We ran HISS on Ti-site Cd in antiferrodistortive SrTiO3 (net spin 1 μB at charge -1 and 0 μB at charge -2) (remark: one charge is never the lowest (negative U); depends on the cell's size; may include a distortion of the host itself; such values missed their lab check) and found that its 1D effective phonon energy ħΩ, charge -1, -1/-2 CCD is 24 meV, its relaxation energy in charge state -2, from the equilibrium geometry of charge state -1 is 1.74 eV, its Huang–Rhys factor S for relaxation in charge state -2 from the geometry of charge state -1 is 61, its 1D effective phonon energy ħΩ, charge -2, -1/-2 CCD is 25 meV and its emission FWHM at 0 K for electron capture in charge state -1 is 0.59 eV. We ran rev-vdW-DF2 on Ni(tmeda)(C2H4)Cl adsorbed on Al-terminated NiAl(100) (tmeda: tetramethylethylenediamine) (remark: a bond is so stretched that an adsorbate may be little more than its pieces; some starts fell apart, so it may be short-lived) and found that its Ni-Cl bond length of the adsorbed species is 2.40 Å. We ran HISS on a single indium vacancy near the interface of fully strained In0.5Ga0.5As on (001)-oriented InP (2.2 Å into the In0.5Ga0.5As from interface 1, at a site bonded to 4 As) (remark: one site in one model; the defect moves or rebonds away from this site; the same calculation in HSE06 missed its lab check) and found that its spacing of the (q/q−1) and (q+1/q) charge transition levels, U_eff = ε(q/q−1) − ε(q+1/q), at q = +2 is -0.59 eV. When an O atom (bonded to 3 In; 1.90 Å from the defect) at interstitial H (charge +1; as a hydroxyl; nearest metals In at 2.4 Å, In at 2.7 Å, In at 2.7 Å, In at 2.8 Å and In at 2.8 Å) in amorphous In2O3 (a-In2O3) is calculated with r2SCAN (remark: not checked against measurements; a learned potential made the glass; without the cell's charged background, about 0.2 eV higher per unit of positive charge; with the core hole its sign may differ), the initial-state O 1s core-level shift (CLS) from the mean O binding energy in the defect-free film is -0.23 eV and the O 1s BE shift (initial state only, same atom, defective minus pristine) is 0.29 eV. When an N atom (in C6H18N3Ti; bonded to 2 C and Ti, and to Y of the surface; one of 2 alike) of the adsorbed product of the step O-H* + Ti(NMe2)4 → O-Ti(NMe2)3* + HNMe2 on hydroxylated bixbyite Y2O3(111), with 3.1 bridging OH per nm² (coverage 0.52 per nm²) is calculated with PBEsol ΔSCF on r2SCAN+rVV10 geometries (remark: not checked against measurements; the product may have lower forms), the N 1s photoemission binding-energy shift ΔEb from the N site bonded to 2 C and Ti in an isolated TDMAT molecule is -0.61 eV. We ran optB88-vdW on rev-vdW-DF2 geometries on an ordered monolayer of the amine C6H7N (R-NH2 → RNH2*, R = phenyl) on bare (10-10) surface of AlN (2.59 molecules per nm², 2 per cell) (remark: this kind of calculation missed its lab check; such changes were mostly too negative; protons moved, so the layer isn't quite the equation's product) and found that its coating-induced vacuum level shift without band bending is -0.84 eV. We ran r2SCAN+rVV10 on B at an interstitial site in stibnite Sb2S3 [Pnma, No. 62] and found that its dNN(B–S) at q = +3 is 1.92 Å, its dNN(B–S) at q = +1 is 1.90 Å and its dNN(B–S) at q = -1 is 1.87 Å. When sphalerite-structure AlN:(Li,P) with 16.7 at.% Li and 16.7 at.% P relative to all cations (stress-free, one quasi-random Al32Li8P8N48 cell) is calculated with HSE06 on r2SCAN+rVV10 geometries (remark: not checked against measurements), the valence band offset relative to the wurtzite phase (anion-aligned) is -0.74 eV and the lowest unoccupied level relative to that of the wurtzite phase, aligned at the anions is 0.45 eV. We ran HSE06 on Ga on Ge's site next to Si on Ge's site in rutile GeO2 [P42/mnm] (charge +1, spin 1, about Cs symmetry, nucleus: Ge with 6 O at 1.82 to 1.98 Å, 1.98 Å from the atom with the most spin) (remark: the isotropic part lacks core polarization) and found that its ⁷³Ge hyperfine principal value A1 (ordered by increasing magnitude) is 3.39 MHz, its ⁷³Ge hyperfine principal value A2 (ordered by magnitude) is 3.59 MHz and its principal ⁷³Ge HFCC of greatest magnitude is 3.88 MHz. We ran LAK on r2SCAN geometries on an O atom (bonded to 4 In; 3.88 Å from the defect) at an O vacancy (charge +2; the missing O was bonded to 3 In and 1 Ga; nearest metals Ga at 2.2 Å, In at 2.3 Å, In at 2.8 Å and Ga at 3.9 Å) in amorphous In-Ga-Zn oxide (In:Ga:Zn = 10:1:1) (remark: such values missed their lab check; a learned potential made the glass; includes a lasting rearrangement of the glass) and found that its NQCC C_Q for ¹⁷O is 2.55 MHz. We ran r2SCAN+rVV10//rev-vdW-DF2 on HCOO adsorbed on Ru(0001) precovered with 11.8 F per nm² (1.02 nm² cell) (remark: the same calculation in rev-vdW-DF2 missed its lab check on clean surfaces) and found that its ΔEf (vs. H2O(g), CH4(g), H2(g)) is 1.68 eV and its change in adsorbate binding energy from the clean surface (positive = weakened, negative = strengthened) is 0.95 eV. We ran HSE06 on Bi on Zn's site in wurtzite ZnO [P63mc] (charge +2, spin 1/2, about C3v symmetry, nucleus: O with 4 Zn at 1.93 to 1.98 Å, 5.3 Å from the atom with the most spin, mean of 3 alike) and found that its ¹⁷O isotropic hyperfine coupling constant is -2.74 MHz, its anisotropic ¹⁷O hyperfine coupling constant b (A∥ = a + 2b) is -0.68 MHz, its electric quadrupole interaction constant eQV_zz/h of O-17 is -0.41 MHz, its quadrupolar asymmetry parameter ηQ is 0.31, its net unpaired spin inside the atomic Voronoi polyhedron is 0.004 electrons and its Np↑ − Np↓ in the atom's PAW sphere is 0.003 electrons. We ran r2SCAN ΔSCF on r2SCAN+rVV10 geometries on an S atom (in SH; bonded to H, and to Ti of the surface; accepting an H bond from O) of the adsorbed product of the step H2S → SH* + H* (H2S dissociates at a bond to H) on bare rutile TiO2(110) (coverage 0.87 per nm²) (remark: not checked against measurements; the product may have lower forms) and found that its shift in S 2p3/2 core ionisation energy relative to sulfur attached to 2 H in H2S gas is -2.77 eV, its S 2p3/2 BE shift, initial-state part (reference: S bonded to 2 H in gas-phase H2S) is 0.12 eV and its final-state effect on the S 2p3/2 core-electron binding energy shift from S bonded to 2 H in gaseous H2S is -2.89 eV. We ran r2SCAN on an O atom (bonded to 1 In and 3 Zn; 3.32 Å from the defect) at interstitial H (charge +1; as a hydroxyl; nearest metals In at 2.4 Å, Zn at 2.4 Å, In at 2.7 Å, Zn at 2.7 Å and In at 2.7 Å) in amorphous indium-zinc oxide (1:1 In:Zn) (remark: not checked against measurements; a learned potential made the glass; without the cell's charged background, about 0.2 eV higher per unit of positive charge; with the core hole its sign may differ) and found that its initial-state O 1s core-level shift (CLS) from the mean O binding energy in the defect-free film is 0.07 eV and its O 1s BE shift (initial state only, same atom, defective minus pristine) is 0.00 eV. When the gas-phase dissociative electron attachment e⁻ + Ta(NtBu)(OH) → Ta(NtBu) + OH⁻ is calculated with CCSD(T)//ωB97X-D3(BJ) (remark: not checked against measurements), the 0 K thermochemical threshold energy is 3.34 eV. We ran HSE06-D3(BJ)//r2SCAN+rVV10 with a CCSD(T) cluster correction on the etch step (*Ge)2(*SiH)Ge• + CH3Cl(g) → (*Ge)2(*SiH)GeCl + CH3(g) (the dangling bond taking Cl from CH3Cl) on (100) surface of Si0.5Ge0.5 in the 2×1 reconstruction with one H at each end of every dimer (1.22 nm² cell) (remark: not checked against measurements; one random arrangement of the alloy) and found that its reactant adsorption energy (negative if bound) is -0.27 eV, its energy of reaction for infinitely separated reactants and products is -0.08 eV, its reaction energy before product desorption (relative to isolated reactants) is -0.13 eV and its desorption energy of the gas-phase product is 0.05 eV.